Calculated properties

DD-PBE0 predicts that N substituting for S (site 2 of 3) in Pb6S5Se (P-3m1) (1 in 15) (remark: doubtful) has a net spin magnetisation per cell of 0.987 μ_B and a maximum spin magnetic moment on a single atom of 0.092 μ_B.
MS1 gives In substituting for Sn in Ga2SnI6 (R3) (1 in 4) a net spin magnetisation per cell of 0.999 μ_B and a maximum spin magnetic moment on a single atom of 0.312 μ_B.
PBEsol gives substitutional Br on the Li site (BrLi) in LiLa₂FeO₆ (R-3) (1 in 4) (remark: not the ground state; doubtful: the moment doesn't fit the electron count, so bands are partly filled on this k-mesh) a net spin magnetisation per cell of 12.59 μ_B and a maximum spin magnetic moment on a single atom of 2.607 μ_B.
AM05 gives substitutional Cd on the Si site (CdSi) in FeSi-type CoSi (1 in 16) (remark: doubtful) a net spin magnetisation per cell of 0.014 μ_B.